DFT results

cubic AgNi2Al in F-43m, P = 3 GPa by optB88-vdW => atomic volume 13 Å³ per atom